Calculated properties

DFT-r2SCAN predicts that SrAg₂Bi₂ (P4/nmm, no. 129) has a total magnetic moment per atom of 0.00 μB per atom.